Calculated properties

| crystal | theory | remark | electron barrier [eV] |
|---|---|---|---|
| Sb(0001) [R-3m]/CaMg<sub>2</sub>Bi<sub>2</sub>(0001) [P-3m1] stack | r2SCAN+rVV10 with HSE06 band edges | this method failed a lab check: a barrier's change between two metals on one substrate | 1.04 |